Calculated properties

formula  symmetry  system  functional  remark  result
β-silicon nitride  -  Hf dopant on a Si site paired with a Ge dopant on a Si site, charge -1, spin 1/2, about C1 symmetry  PBEsol on HSE06 geometries  this charge is never the stable one  combined contribution of all germanium atoms to the net spin magnetisation 0.00 electrons; combined contribution of all hafnium atoms to the net spin magnetisation 0.34 electrons; combined contribution of all nitrogen atoms to the net spin magnetisation 0.32 electrons; combined contribution of all silicon atoms to the net spin magnetisation 0.34 electrons
amorphous In-Zn oxide (In:Zn = 2:1)  -  O atom (bonded to 2 In and 2 Zn; to 2 In and 1 Zn without the defect; 2.94 Å from the defect) at interstitial H (charge -1; as H on metal; nearest metals Zn at 1.6 Å, Zn at 1.8 Å, Zn at 2.9 Å, In at 2.9 Å and In at 3.1 Å)  r2SCAN  not checked against measurements; a learned potential made the glass; usually not the lowest form at this charge; without the cell's charged background, about 0.2 eV higher per unit of positive charge; with the core hole its sign may differ  O 1s BE shift (initial state only) vs. mean O BE of the defect-free film -0.40 eV; initial-state O 1s core-level binding energy shift relative to the same atom in the defect-free structure 0.01 eV
cubic indium phosphide (InP)  F-43m  N_P at the In core of the 30° Shockley partial dislocation, Burgers vector 1/6⟨112⟩, line along ⟨110⟩, glide plane (111), core structure: glide set, with its core atoms paired along the line, one defect per 16.7 Å of line  HSE06 on r2SCAN geometries  not checked against measurements  most stable charge state at the dislocation core with the Fermi level 65% of the way up the gap 0.00 e; most stable charge state in the bulk with the Fermi level 65% of the way up the gap 0.00 e
alpha-bismuth telluride  -  Fe dopant on a Bi site  HSE06  this method missed its lab check  upper limit of the stable charge-state range 0.00 e; lowest stable charge state q -1 e
F-terminated amorphous SiO<sub>2</sub> (4.1 F nm⁻²)  -  C atom (bonded to N and 3 C; one of 2 alike) of intact adsorbed Mo(NtBu)2(NMe2)2, coverage 0.69 per nm²  PBEsol ΔSCF on r2SCAN+rVV10 geometries  not checked against measurements; one small patch, and a learned potential made the glass; the surface is metastable, as it has a lower form  core-level C 1s binding-energy shift (relative to C bonded to N and 3 C in gaseous Mo(NtBu)2(NMe2)2) 0.72 eV
reaction Ru(C6H6)(chd)* → Ru(C6H6)* + chd* on Al-terminated RuAl(100) precovered with 4.3 C2H5 per nm²  -  1.61 nm² cell, chd: 1,3-cyclohexadiene  harmonic transition-state theory on optB88-vdW//rev-vdW-DF2  the same calculation in rev-vdW-DF2 missed its lab check on clean surfaces' barriers; only an estimate, as no saddle converged; may be too fast, as any rise to the separated fragments isn't counted  log10 k<sub>fwd</sub> (s⁻¹) at 200 °C -43.3; log10 k<sub>fwd</sub> (s⁻¹) at 300 °C -33.8; log10 k<sub>fwd</sub> (s⁻¹) at 400 °C -27.2; log10 γ (reaction probability per gas-phase collision with the surface, no blocking by the layer, 300 °C) -45.3
gas-phase ligand-exchange reaction V(N(CH<sub>3</sub>)<sub>2</sub>)4 + SiH<sub>2</sub>Cl<sub>2</sub> → V(N(CH<sub>3</sub>)<sub>2</sub>)3Cl + SiH<sub>2</sub>ClN(CH<sub>3</sub>)<sub>2</sub>  -  -  ωB97X-D3(BJ)  -  V-Cl distance (new bond, first product) 2.23 Å; MBO(V–Cl) for the new bond in the first product 0.97; q<sub>Hirshfeld</sub>(V) in product 1 0.40 e; distance between the newly bonded Si and N atoms in the second product 1.70 Å; Mayer bond order of the new Si-N bond in the second product 1.21; Si Hirshfeld charge (product 2) 0.36 e
amorphous In-Ga-Zn-O (In:Ga:Zn = 2:1:1)  -  O atom (neighbours In at 2.01 Å (which has 4 O), In at 2.11 Å (6 O), In at 2.13 Å (6 O)), defect-free, quenched sample 7, 1 eV broadening, energy scale calibrated to ZnO's measured peak  r2SCAN with half a core hole  such values missed their lab check; a learned potential made the glass  X-ray absorption onset E<sub>onset</sub> at the O K edge (0.25 Mb criterion) 530.97 eV; normalized first moment of the O K-edge XAS spectrum over 528–548 eV 538.66 eV; photon energy of the 1st of 3 absorption maxima at the oxygen K edge 532.8 eV; energy of the 2nd of 3 peaks in the O K-edge XANES 535.5 eV; energy position of peak 3 of 3 in the O K-edge absorption spectrum 538.0 eV
HfSiO4  I41/amd  Al on Si's site next to Ti on Hf's site, charge +1, spin 1, about C1 symmetry, nucleus: O with 1 Al at 1.76 Å, 1 Ti at 1.95 Å and 1 Hf at 2.81 Å, 2.89 Å from the atom with the most spin  HSE06  -  ¹⁷O A-tensor eigenvalue of smallest magnitude 15.3 MHz; ¹⁷O principal hyperfine coupling constant (middle by magnitude) 19.1 MHz; ¹⁷O principal hyperfine coupling constant (largest in magnitude) -128 MHz; core spin-polarisation contribution to A<sub>iso</sub>(¹⁷O) 43.2 MHz
amorphous In-Ga-Zn-O (In:Ga:Zn = 1:4:1)  -  Ga atom (bonded to 4 O; 3.60 Å from the defect) at interstitial H (charge -1; as H on metal; nearest metals Ga at 1.6 Å, Zn at 2.7 Å, Ga at 3.1 Å, Ga at 3.2 Å and Zn at 3.3 Å)  r2SCAN  such values missed their lab check; a learned potential made the glass; usually not the lowest form at this charge; the sign means little, as η is near 1  C_Q (e²qQ/h) of ⁷¹Ga 12.7 MHz; asymmetry parameter of the nuclear quadrupole interaction 0.94
ordered Hf<sub>0.5</sub>Zr<sub>0.5</sub>O<sub>2</sub>  Pc  W dopant on a Hf site paired with a Si dopant on a Hf site, polar orthorhombic phase, Hf and Zr in alternate (001) planes, charge 0, spin 1, about C1 symmetry, nucleus: Si with 4 O at 1.65 to 1.70 Å, part of the defect, 4.15 Å from the atom with the most spin  HSE06  -  Voronoi spin population of the atom 0.002 electrons
enolic hexafluoroacetylacetone on pristine MgO(100)  -  coverage 0.71 per nm², intact  r2SCAN+rVV10  not checked against measurements; at best metastable, as a reacted form is lower in r2SCAN+rVV10; a bond of the surface opens  adsorption energy E<sub>ads</sub> (negative = exothermic) -1.41 eV
IrO2  P42/mnm  rutile-type structure, in shear on (110) along [001], other stresses relaxed  r2SCAN  past the first instability in r2SCAN  shortest Ir–O bond length at peak stress among bonds present in the unstrained crystal 1.89 Å; length of the longest original Ir–O bond at the stress maximum 2.19 Å
bilayer of GaSe-type GaInTe2 (Te-Ga-In-Te from the bottom) on GaSe-type GaInTe2 (Te-In-Ga-Te from the bottom) in AbbA BaaB stacking  -  sites lettered from the bottom, anions in capitals  r2SCAN+rVV10  not checked against measurements  E<sub>VBM</sub> relative to the top-surface vacuum level, at k = Γ + 0.12(K − Γ) -5.286 eV; layer 1 character of the valence-band maximum (bottom layer = 1) 50 %; layer 2 character of the valence-band maximum (bottom layer = 1) 50 %; M-valley conduction band edge E<sub>c</sub> relative to the vacuum level on the upper side -4.189 eV; layer 1 contribution to the CBM (layers counted from the bottom) 50 %; layer 2 contribution to the CBM (layers counted from the bottom) 50 %
a bilayer of SnSSe (Se-Sn-S from the bottom) on ZrSe2 in AbC CaB stacking  -  sites lettered from the bottom, anions in capitals, strained to a common lattice  HSE06-D3(BJ) on r2SCAN+rVV10 geometries  not checked against measurements; sensitive to the layer spacing, which this method didn't relax  stacking energy relative to AbC AbC 133.98 meV per unit cell
hydroxylated (0001) surface of α-Al<sub>2</sub>O<sub>3</sub> with a bridging OH density of 15.3 nm⁻²  -  reaction O-H* + (O)2HfCl2* → (O)3HfCl* + HCl (later ligand exchange; following O-H* + HfCl4 → O-HfCl3* + HCl and then O-H* + O-HfCl3* → (O)2HfCl2* + HCl; the grafted Hf is bonded to two O and one OH of the surface), 1.37 nm² cell  r2SCAN+rVV10  not checked against measurements  reaction energy including product desorption, at the best site found 1.56 eV
the aqueous oxidation of the Si-Ge bond of SiH2(GeH3)-GeH3 (a cluster model of SiGe) by H2O2  -  2 further explicit waters, etchant at 1 mol/L, multistep oxidation  r2SCAN-D4/SMD//B3LYP-D4  this method missed its lab check  Gibbs free energy of the reactant complex relative to the separated reactants at 25 °C 26.2 kJ/mol; Gibbs activation energy ΔG‡ of TS1 measured from the separate reactants (2 H transfers with formation of the Si-O bond, 25 °C) 98.9 kJ/mol; relative Gibbs energy of the intermediate adduct (25 °C, separated reactants taken as zero) 101.8 kJ/mol; G<sub>rel</sub> of TS2 (Ge–O formation, Si–Ge and O–O scission, H-transfer, 25 °C, zero at isolated reactants) 88.3 kJ/mol; product-complex free energy at 25 °C, referenced to the free reactants -390.5 kJ/mol
Ge(100)-(2×1), with one OH and one H on each dimer, and every OH on the same side of the row  -  recoil ejection of GeH from the surface, kick along the outward normal to the group GeH as a whole, which has 3 Ge-Ge bonds to the surface and whose Ge lies 2.12 Å below the highest atom, 1.28 nm² cell at 0 K, one trajectory after a recoil of 8.223 eV  r2SCAN molecular dynamics  -  ΔE<sub>pot</sub>(t = 11.8 fs) 0.89 eV; ΔE<sub>pot</sub>(t = 23.8 fs) 2.60 eV; ΔE<sub>pot</sub>(t = 38.8 fs) 4.21 eV; ΔE<sub>pot</sub>(t = 55.3 fs) 4.89 eV; ΔE<sub>pot</sub>(t = 75.67 fs) 4.84 eV; ΔE<sub>pot</sub>(t = 98.26 fs) 5.42 eV
H<sub>2</sub>O adsorbed on the MeCp-precovered Ru(0001) surface (1.9 MeCp/nm²)  -  1.59 nm² cell  RPBE//rev-vdW-DF2  the same calculation in rev-vdW-DF2 missed its lab check on clean surfaces  E<sub>ads</sub> (negative if bound) -0.05 eV
thermal ALD of Rh on Rh(111) using sequential pulses of CpRh(C2H4)2, NH<sub>3</sub> and H<sub>2</sub>  -  doses: 10 Pa for 2 s then 100 Pa for 10 s then 100 Pa for 10 s, with 5 s purges  a mean-field microkinetic model on optB88-vdW//rev-vdW-DF2 (worse than guessing on published processes)  this model missed its lab check; the model has no sink for the precursor's carbon, so any that stays limits growth; self-limited growth  net per-cycle Rh growth at 300 °C 2.1 atoms/nm²
F penetration into Nb(110)  -  1.6 F atoms/nm², from its most stable site on the surface to that up to 2.15 Å deep  BEEF-vdW on rescaled rev-vdW-DF2 geometries  not checked against measurements  overall activation energy (no ZPE) 4.02 eV
baddeleyite-type hafnia  -  Sn dopant on a Hf site paired with a Ca dopant on a Hf site, charge -1, spin 1/2, about C1 symmetry, nucleus: Sn with 6 O at 2.00 to 2.13 Å, part of the defect, 2.0 Å from the atom with the most spin  HSE06  this charge is never the stable one; the isotropic part lacks core polarization  isotropic ¹¹⁹Sn hyperfine coupling constant A<sub>iso</sub> 137 MHz; anisotropic ¹¹⁹Sn hyperfine coupling constant b (A∥ = a + 2b) 6.22 MHz
amorphous phase of InGaZnO<sub>4</sub>  -  reaction In-O + H2 → In-H + H-O of one molecule with one In-O bond, at one 2.26 Å bond picked as typical, with the attacked In bonded to 6 O, and the leaving O to 2 Zn and 2 In at angles of 90°, 99° and 132° to the bond  r2SCAN on r2SCAN+rVV10 geometries  the same calculation in r2SCAN+rVV10 missed its lab check on reaction energies; a learned potential made the glass; other bonds change too; the search is unsure in glasses with a metal; reducing the cations instead may be far more favourable  energy of the product minus that of the free molecule plus the empty glass 1.23 eV
In dangling bond (backed by two P and one O) with Si in place of the In near the interface of Al2O3 on In-terminated InP(001)  -  0.4 Å into the InP from interface 1, the upper cation-terminated (001) face of InP against Al2O3  r2SCAN  one site in one model; one charge is only metastable; the defect moves or rebonds away from this site; a nearby site is lower; a lower state of another sort isn't counted; the same calculation in HSE06 missed its lab check  Fermi level position above the InP VBM where the stable charge state changes between 0 and -2 2.12 eV; Fermi level position above the InP VBM where the stable charge state changes between -1 and -2 1.61 eV
the reaction Al(CH3)Cl2* → Al(CH3)Cl* + Cl* on Al-terminated Ni2Al3(10-11)  -  -  optB88-vdW//rev-vdW-DF2  this method puts whole depositions too far uphill  energy of reaction with all species adsorbed separately 0.22 eV
Al hopping along the Rh/TiN coincidence interface (Rh(111) ∥ TiN(111), Ti-terminated)  -  matched at 16:13 surface cells, rotated by 13.9°, TiN strained by -0.4% and -0.4%  RPBE  the same calculation in r2SCAN missed its lab check; an idealized interface; metastable, as the host can rebuild around the defect  energy of substitutional Al paired with an Rh-site vacancy, relative to the lowest-energy Al state there 1.32 eV
alpha-gallium(III) oxide  R-3c  C dopant on an O site  r2SCAN with HSE06 band edges  an unsure finite-size correction; the host's gap may be too narrow  ε(6+/4+) − E<sub>v</sub> 1.84 eV; E<sub>c</sub> − ε(6+/4+) 2.80 eV
zircon (ZrSiO<sub>4</sub>)  -  H at an interstitial site paired with a Si-site vacancy, charge -3, C1 but nearly Cs symmetry  RPBE at r2SCAN's lattice  -  H-O bond distance at the defect site 0.992 Å; H...O separation between the hydrogen of the defect and the closest acceptor it points towards 1.837 Å
rutile tin dioxide  P4<sub>2</sub>/mnm  Ru dopant on a Sn site, charge 0, spin 1, about D2h symmetry, nucleus: Sn with 6 O at 2.05 to 2.10 Å, 3.7 Å from the atom with the most spin, mean of 4 alike  HSE06  the isotropic part lacks core polarization  smallest-magnitude ¹¹⁹Sn A-tensor principal component -19.2 MHz; intermediate-magnitude principal component of the tin-119 hyperfine interaction -19.5 MHz; A(¹¹⁹Sn) principal value (largest in magnitude) -25.8 MHz
substitutional Si at the B site with an adjacent H adatom in a freestanding h-BN monolayer  -  -  rev-vdW-DF2  such values missed their lab check  ε(+/0) − E<sub>v</sub> -1.85 eV; defect level ε(+1/0) with respect to the vacuum level -7.82 eV
monoclinic Cu<sub>6</sub>Sn<sub>5</sub>  C2/c  η′-phase structure, axes b < c < a, β = 98°, in shear on (100) along [010], other stresses relaxed  RPBE  the same calculation in r2SCAN missed its lab check; earlier instabilities weren't tested  τ<sub>ideal</sub> (true shear stress, first peak) 4.48 GPa
amorphous In-Ga-Zn oxide (In:Ga:Zn = 1:1:4)  -  Zn atom (bonded to 4 O; to 5 O without the defect; 2.68 Å from the defect) at interstitial H (charge -1; as H on metal; nearest metals Zn at 1.6 Å, Zn at 1.8 Å, Zn at 2.7 Å, Zn at 3.0 Å and Ga at 3.1 Å)  LAK on r2SCAN geometries  such values missed their lab check; a learned potential made the glass; usually not the lowest form at this charge  electric quadrupole interaction constant C_Q(⁶⁷Zn) -23.1 MHz